Crystal & Symmetry & System & Functional & Remark & Principal ²⁷Al hyperfine value (smallest in size) [MHz] & Principal ²⁷Al hyperfine value (middle in size) [MHz] & Principal ²⁷Al hyperfine value (largest in size) [MHz] \\
\hline
alpha-Al2O3 & No. 167 & (Zn(Al)–Hf(Al)) defect complex, charge -1, spin 1/2, about C1 symmetry, nucleus: Al with 6 O at 1.85 to 2.00 Å, 3.52 Å from the atom with the most spin & hybrid DFT (HSE06) & the isotropic part lacks core polarization & 23.6 & 23.9 & 27.9 \\
wurtzite AlN & No. 186 & point defect Na(Al), charge +2, spin 1, about C3v symmetry, nucleus: Al with 4 N at 1.87 to 1.91 Å, 3.25 Å from the atom with the most spin, mean of 3 alike & hybrid DFT (HSE06) & the ground state is unsure; may be spin-contaminated; the isotropic part lacks core polarization & 12.8 & 13.8 & 15.1 \\